We ran r²SCAN-D4//ωB97X-D3(BJ) on the BaCl + Cl channel of gas-phase BaCl2 dissociation (remark: not checked against measurements) and found that its bond dissociation energy D_0 is 5.04 eV.
When the gas-phase dissociation Sn(CH2SiMe3)Cl3 → Sn(CH2SiMe3)Cl2 + Cl is calculated with PBE0-D3(BJ)//ωB97X-D3(BJ) (remark: not checked against measurements), the bond dissociation energy D_0 is 3.70 eV.
When the Si2H3 + H channel of gas-phase Si2H4 dissociation (parent molecule: disilene) is calculated with ωB97M-V//ωB97X-D3(BJ) (remark: not checked against measurements), the bond dissociation energy D_0 is 3.28 eV.
When the gas-phase dissociation Si(nBu)Cl2 → SiCl2 + nBu is calculated with B2GP-PLYP-D3(BJ)//ωB97X-D3(BJ) (remark: not checked against measurements), the bond dissociation energy D_0 is 1.96 eV.
We ran PBE0-D3(BJ)//ωB97X-D3(BJ) on the AlCl2(CO) + Cl channel of gas-phase AlCl3(CO) dissociation (remark: not checked against measurements) and found that its bond dissociation energy D_0 is 4.82 eV.
When the gas-phase dissociation BMeCl2 → BCl2 + CH3 is calculated with ωB97M-V//ωB97X-D3(BJ) (remark: not checked against measurements), the bond dissociation energy D_0 is 4.61 eV.
We ran B2GP-PLYP-D3(BJ)//ωB97X-D3(BJ) on Sb(NH2)(g) dissociating to Sb(g) and NH2(g) (remark: not checked against measurements; a ground state's spin is unsure) and found that its bond dissociation energy D_0 is 2.32 eV.
When the Zn(O2CH) + Cl channel of gas-phase ZnCl(O2CH) dissociation is calculated with CCSD(T)//ωB97X-D3(BJ) (remark: not checked against measurements), the bond dissociation energy D_0 is 4.48 eV.
We ran PBE0-D3(BJ)//ωB97X-D3(BJ) on the gas-phase dissociation Ga(MeCp) → Ga + MeCp (remark: not checked against measurements) and found that its bond dissociation energy D_0 is 3.48 eV.
When the SbHI + H channel of gas-phase SbH2I dissociation is calculated with PBE0-D3(BJ)//ωB97X-D3(BJ) (remark: not checked against measurements), the bond dissociation energy D_0 is 2.57 eV.
When the gas-phase dissociation SiH3(NHMe) → SiH2(NHMe) + H is calculated with PBE0-D3(BJ)//ωB97X-D3(BJ) (remark: not checked against measurements), the bond dissociation energy D_0 is 3.60 eV.
We ran r²SCAN-D4//ωB97X-D3(BJ) on the gas-phase dissociation GaH(NMe2)2 → GaH(NMe2) + NMe2 (remark: not checked against measurements) and found that its bond dissociation energy D_0 is 2.92 eV.
We ran PBE0-D3(BJ)//ωB97X-D3(BJ) on the GeCl(C2H4) + Cl channel of gas-phase GeCl2(C2H4) dissociation (remark: not checked against measurements) and found that its bond dissociation energy D_0 is 3.54 eV.
When the gas-phase dissociation GeCl2(PMe3) → GeCl2 + PMe3 is calculated with PBE0-D3(BJ)//ωB97X-D3(BJ) (remark: not checked against measurements), the bond dissociation energy D_0 is 1.25 eV.
We ran PBE0-D3(BJ)//ωB97X-D3(BJ) on the gas-phase dissociation HfCl(OMe)2 → Hf(OMe)2 + Cl (remark: not checked against measurements) and found that its bond dissociation energy D_0 is 5.22 eV.
When the gas-phase dissociation TaEtCl4 → TaEtCl3 + Cl is calculated with ωB97M-V//ωB97X-D3(BJ) (remark: not checked against measurements), the bond dissociation energy D_0 is 3.78 eV.
We ran r²SCAN-D4//ωB97X-D3(BJ) on the gas-phase dissociation tBu-amd → CH3CNC(CH3)3 + NtBu (parent molecule: the neutral radical of the N,N'-di-tert-butylacetamidinato ligand) (remark: not checked against measurements) and found that its bond dissociation energy D_0 is 3.00 eV.
When the gas-phase dissociation Si(vinyl)Cl2 → SiCl2 + C2H3 is calculated with CCSD(T)//ωB97X-D3(BJ) (remark: not checked against measurements), the bond dissociation energy D_0 is 2.35 eV.
When the reaction SbO2(OH)(g) → SbO2(g) + OH(g) is calculated with r²SCAN-D4//ωB97X-D3(BJ) (remark: not checked against measurements), the bond dissociation energy D_0 is 2.72 eV.
When the gas-phase dissociation ReO(OMe) → ReO + OCH3 is calculated with CCSD(T)//ωB97X-D3(BJ) (remark: not checked against measurements; some of this molecule's thresholds have a large triples correction; a ground state's spin is unsure; lacks the spin-orbit correction), the bond dissociation energy D_0 is 4.63 eV.
We ran r²SCAN-D4//ωB97X-D3(BJ) on H atom loss from gas-phase CH2FCH=CH2 to form CHFCHCH2 (parent molecule: 3-fluoropropene) (remark: not checked against measurements) and found that its bond dissociation energy D_0 is 3.23 eV.
We ran CCSD(T)//ωB97X-D3(BJ) on the gas-phase dissociation Si(NHtBu) → Si + NHtBu (remark: not checked against measurements) and found that its bond dissociation energy D_0 is 4.18 eV.
When the gas-phase dissociation Si(OMe)3(OAc) → Si(OMe)3 + OAc is calculated with PBE0-D3(BJ)//ωB97X-D3(BJ) (remark: not checked against measurements), the bond dissociation energy D_0 is 5.10 eV.
We ran PBE0-D3(BJ)//ωB97X-D3(BJ) on the gas-phase dissociation Ga(OiPr) → Ga + OiPr (remark: not checked against measurements) and found that its bond dissociation energy D_0 is 3.98 eV.
We ran ωB97M-V//ωB97X-D3(BJ) on the CHF2 + Cl channel of gas-phase CHF2Cl dissociation (remark: not checked against measurements) and found that its bond dissociation energy D_0 is 3.71 eV.
When the gas-phase dissociation HfCl2(OiPr) → HfCl(OiPr) + Cl is calculated with ωB97M-V//ωB97X-D3(BJ) (remark: not checked against measurements; the spin-orbit correction may lower a closed shell slightly too much), the bond dissociation energy D_0 is 5.03 eV.
When the gas-phase dissociation P(iPr)Cl2 → PCl2 + iPr is calculated with PBE0-D3(BJ)//ωB97X-D3(BJ) (remark: not checked against measurements), the bond dissociation energy D_0 is 2.66 eV.
We ran r²SCAN-D4//ωB97X-D3(BJ) on the reaction Si2H5Cl(g) → SiH2Cl(g) + SiH3(g) (parent molecule: chlorodisilane) (remark: not checked against measurements) and found that its bond dissociation energy D_0 is 3.00 eV.
We ran B2GP-PLYP-D3(BJ)//ωB97X-D3(BJ) on the gas-phase dissociation Mo(OEt) → Mo + OEt (remark: not checked against measurements; a structure keeps a stray imaginary mode) and found that its bond dissociation energy D_0 is 3.15 eV.
We ran B2GP-PLYP-D3(BJ)//ωB97X-D3(BJ) on the reaction Hf(GeH3)Cl3(g) → HfCl3(g) + GeH3(g) (remark: not checked against measurements) and found that its bond dissociation energy D_0 is 2.77 eV.
When the gas-phase dissociation GeMe(OH) → GeMe + OH is calculated with ωB97M-V//ωB97X-D3(BJ) (remark: not checked against measurements), the bond dissociation energy D_0 is 4.38 eV.
We ran CCSD(T)//ωB97X-D3(BJ) on the TeO + F channel of gas-phase TeOF dissociation (remark: not checked against measurements) and found that its bond dissociation energy D_0 is 3.73 eV.